DFT results

Compound & System & Method & Remark & Result \\
\hline
Ga$_{2}$O$_{3}$ with an amorphous structure & O atom (bonded to 2 Ga at 1.77 to 1.79 Å), defect-free, melt-quenched sample 8 & DFT (r2SCAN) & such values missed their lab check; a learned potential made the glass & quadrupole coupling C_Q of ¹⁷O -5.69 MHz; field-gradient asymmetry η 0.22 \\
amorphous indium gallium zinc oxide with an atomic ratio of In:Ga:Zn = 5:1:3 & O atom (bonded to 1 Ga and 3 Zn; 3.20 Å from the defect) at an O vacancy (charge 0; the missing O was bonded to 3 In and 1 Zn; nearest metals Zn at 1.7 Å, In at 2.0 Å, In at 2.2 Å, In at 2.8 Å and Zn at 3.0 Å) & HSE06 on r2SCAN geometries & such values missed their lab check; a learned potential made the glass; it may ionize in a larger cell & quadrupole coupling C_Q of ¹⁷O -2.09 MHz \\
amorphous InZnO_x (In/Zn = 2/1) & O atom (neighbours Zn at 2.06 Å (which has 4 O), In at 2.14 Å (6 O), In at 2.28 Å (6 O), In at 2.28 Å (6 O); 2.49 Å from the defect) at interstitial H (charge -1; as H on metal; nearest metals Zn at 1.7 Å, In at 1.9 Å, In at 2.7 Å, In at 3.1 Å and In at 3.2 Å) & HSE06 on r2SCAN geometries & such values missed their lab check; a learned potential made the glass; usually not the lowest form at this charge & quadrupole coupling C_Q of ¹⁷O 3.36 MHz; field-gradient asymmetry η 0.56 \\
amorphous indium gallium zinc oxide with an atomic ratio of In:Ga:Zn = 5:1:6 & O atom (bonded to 2 In, 1 Ga and 1 Zn; 3.11 Å from the defect) at an O vacancy holding one H (charge -1; as H on metal; the missing O was bonded to 4 In; nearest metals In at 1.5 Å, In at 2.1 Å, In at 2.2 Å, In at 2.5 Å and Zn at 3.7 Å) & LAK on r2SCAN geometries & such values missed their lab check; a learned potential made the glass; it may ionize in a larger cell; metals trap two of the electrons, and in HSE06 such forms are almost never as stable as charge +1 & quadrupole coupling C_Q of ¹⁷O 2.34 MHz \\
amorphous In-Ga oxide (In:Ga = 1:2) & O atom (bonded to 1 In and 2 Ga at 1.82 to 2.10 Å), defect-free, quenched sample 5 & HSE06 on r2SCAN geometries & such values missed their lab check; a learned potential made the glass & quadrupole coupling C_Q of ¹⁷O 6.34 MHz \\
amorphous InZnO_x (In/Zn = 1/3) & O atom (bonded to 4 Zn; 3.19 Å from the defect) at an O vacancy holding two H (charge +2; as one H on metal and a hydroxyl; the missing O was bonded to 4 Zn; nearest metals Zn at 1.9 Å, Zn at 1.9 Å, Zn at 2.1 Å, Zn at 3.2 Å and Zn at 3.4 Å) & DFT (r2SCAN) & such values missed their lab check; a learned potential made the glass & quadrupole coupling C_Q of ¹⁷O -1.27 MHz; field-gradient asymmetry η 0.29 \\
amorphous indium gallium zinc oxide with an atomic ratio of In:Ga:Zn = 1:4:1 & O atom (bonded to 2 Ga and 1 Zn at 1.83 to 1.99 Å) (the higher in coupling of 2 such), defect-free, melt-quenched sample 7 & DFT (r2SCAN) & such values missed their lab check; a learned potential made the glass & quadrupole coupling C_Q of ¹⁷O 6.29 MHz; field-gradient asymmetry η 0.60 \\
amorphous GaZnO_x (Ga/Zn = 1/2) & O atom (bonded to 2 Ga and 2 Zn; to 2 Ga and 1 Zn without the defect; 3.14 Å from the defect) at an O vacancy (charge 0; the missing O was bonded to 1 Ga and 3 Zn; nearest metals Zn at 1.5 Å, Ga at 1.7 Å, Zn at 2.2 Å, Zn at 2.2 Å and Zn at 3.3 Å) & DFT (r2SCAN) & such values missed their lab check; a learned potential made the glass & quadrupole coupling C_Q of ¹⁷O 4.59 MHz; field-gradient asymmetry η 0.28 \\
InGaZnO$_{4}$ with an amorphous structure & O atom (bonded to 1 In, 1 Ga and 1 Zn; 3.47 Å from the defect) at an O vacancy (charge +2; the missing O was bonded to 2 In and 2 Ga; nearest metals In at 2.2 Å, Ga at 2.3 Å, Ga at 2.4 Å, In at 2.7 Å and Ga at 3.3 Å) & LAK on r2SCAN geometries & such values missed their lab check; a learned potential made the glass; the sign means little, as η is near 1 & quadrupole coupling C_Q of ¹⁷O 4.11 MHz \\
amorphous InGaO_x (In/Ga = 2/1) & O atom (of a hydroxyl; neighbours In at 2.23 Å (which has 6 O), In at 2.26 Å (5 O); H at 0.971 Å; 0.97 Å from the defect) at interstitial H (charge +1; as a hydroxyl; nearest metals In at 2.6 Å, In at 2.6 Å, In at 2.8 Å, Ga at 2.8 Å and Ga at 3.0 Å) & LAK on r2SCAN geometries & such values missed their lab check; a learned potential made the glass; the sign means little, as η is near 1 & quadrupole coupling C_Q of ¹⁷O 6.72 MHz; field-gradient asymmetry η 0.90 \\
amorphous InGaO_x (In/Ga = 1/5) & O atom (bonded to 1 In and 2 Ga; 2.91 Å from the defect) (the higher in coupling of 2 such) at an O vacancy (charge +2; the missing O was bonded to 1 In and 2 Ga; nearest metals In at 1.9 Å, Ga at 2.0 Å, Ga at 2.6 Å, Ga at 2.7 Å and In at 3.3 Å) & LAK on r2SCAN geometries & such values missed their lab check; a learned potential made the glass; includes a lasting rearrangement of the glass & quadrupole coupling C_Q of ¹⁷O 4.93 MHz \\
amorphous indium gallium zinc oxide with an atomic ratio of In:Ga:Zn = 2:1:3 & O atom (bonded to 3 In; 2.99 Å from the defect) at an O vacancy with one H 3.7 Å away (charge +1; as H on metal; the missing O was bonded to 3 In and 2 Zn; the metals nearest to the vacant site are Zn at 2.2 Å, In at 2.2 Å, In at 2.3 Å, In at 2.5 Å and Zn at 2.5 Å) & LAK on r2SCAN geometries & such values missed their lab check; a learned potential made the glass & quadrupole coupling C_Q of ¹⁷O 4.92 MHz \\